Computed values

Task: estimate the DFT (r2SCAN) result for ordered Ba0.5Sr0.5MnO3 (P-6m2, No. 187) ([1-100] axis strained uniaxially by -2.4%) (remark: not the ground state).
Answer: average volume per atom 13.0 Å³/atom

Q: What does DFT (PBEsol) give for NaCu3O2 (R-3m, No. 166) (remark: doubtful)?
A: The static dielectric constant κ is 8.5.

Task: estimate the DFT (r2SCAN) result for RuPdGe2 (Pmc21, No. 26).
Answer: formation energy from the elements -0.37 eV atom⁻¹

Q: What does rigid-ion Morse (force field) give for ordered Mg0.75Zn0.25O (Pm-3m, No. 221) ([110] axis strained uniaxially by +0.5%)?
A: The average volume per atom is 9.4 Å³/atom.